Calculated properties

MoAl5 (R-3c) by OFR2 (remark: doubtful: it includes the strain energy of another functional's geometry) => E − E(P321) 2.52 meV per atom